DFT results

Compound, Space group, Case, Theory, Result
triclinic Co2PdPtNi5, No. 2, "ordering with P-1 symmetry, 0% of pairs unlike", DFT-HSE06, calculated bandgap 0.00 eV
trigonal SrSn2Te3, No. 164, -, PET-OMat-S (machine-learned potential), formation energy per atom -0.75 eV per atom
TiCr5Ga2, P-4m2, -, DFT-r2SCAN, electronic density of states near the Fermi level (within about 0.2 eV) 0.682 states/eV per atom
trigonal Mg3Cd2ZnO6, No. 156, -, DFT-PBEsol, atomic volume 13.3 Å^3/atom